Computed values

Calculations on a substitutional Co impurity (site 1 of 2) in ST12 germanium (site fraction 1/48) with r2SCAN+rVV10 yield a substitution energy of 2.26 eV. Calculations on Bi₂O₂Te (bismuth oxytelluride) (space group I4/mmm, #139) with mTASK yield a calculated widest band gap in the vicinity of the Fermi level of 0.494 eV and a calculated HOMO-LUMO energy gap ΔEHL of 0.494 eV. Calculations on Al₆LaMn₂Y (space group Fm3̄m, #225) with DFT (r2SCAN) yield an incompressibility of 93 GPa. With DFT (PBEsol), we obtain for the (001) surface of FeBi2F8 (space group C2/m) (8.8 Å film) a largest local magnetic moment (spin contribution) of 3.477 μB. With SevenNet-l3i5 (machine-learned potential), we obtain for AgHf₆Sb₂ (space group P6̄2m, #189) a frequency of the lowest Γ-point optical mode (negative values denote imaginary frequencies) of 52.28 cm^-1. Calculations on Al incorporated on the Cu sublattice in chalcopyrite copper gallium sulfide (site fraction 1/10) with PET-OMAD-S (machine-learned potential) yield a substitution energy of 0.63 eV. Calculations on MgZnSi2Sb2As2 (space group C2) with PBEsol+U (remark: doubtful) yield an effective mass of electrons of 0.08 m_e. Calculations on the (010) surface of Ge3Te4 (space group C2/m) (9.9 Å film) with GAM (remark: doubtful: it includes the strain energy of another functional's geometry) yield a surface energy of -0.14 J/m². Calculations on Ge substituting for O (site 5 of 5) in beta-V2O5 (space group P21/m) (1 in 20) with HSE06+D3(BJ) yield a calculated HOMO-LUMO energy gap ΔEHL of 1.023 eV, a M_tot per cell of 4 μB and a largest local magnetic moment (spin contribution) of 1.107 μB. With PET-OMat-S (machine-learned potential), we obtain for Cr₂W(101̄0) (space group P6₃/mmc, #194) (t_film = 12.4 Å) a surface energy of 3.20 J/m². With DFT (r2SCAN), we obtain for In₂Ir₂PdTi₃Zn (space group Amm2, #38) a V/N of 16.5 Å^3/atom. With DFT (r2SCAN), we obtain for GaIn₃N₅Sc(100) (space group Imm2, #44) (t_film = 5.2 Å) (remark: doubtful: the cells may differ in a second way, such as a distortion that only some of them made, so their differences needn't come from the stated change) an ionization potential of 4.44 eV. Calculations on Au₆La₆Ni₆SbSn₁₁ (space group Cmm2, #35) with DFT (PBEsol) yield a near-Fermi-level density of states (DOS, window half-width ≈ 0.4 eV) of 0.411 states/eV per atom. Calculations on WGe₂ (tungsten digermanide) (space group I4/mmm, #139) with rVV10 yield a near-Fermi-level density of states (DOS, window half-width ≈ 0.4 eV) of 0.271 states/eV per atom. With DFT (PBEsol), we obtain for Sn incorporated on the vanadium sublattice in A15 GeV₃ (space group Pm3̄n, #223) (site fraction 1/24) a substitution energy of 1.10 eV. Calculations on Au substituting for Co (16-fold site) in ZrCo5 (space group F-43m) (1 in 20) with revTPSS yield a near-Fermi-level density of states (DOS, window half-width ≈ 0.4 eV) of 1.269 states/eV per atom, a spin polarization near the Fermi level of -69.14 %, a M_tot per cell of 26.15 μB and a largest local magnetic moment (spin contribution) of 1.735 μB.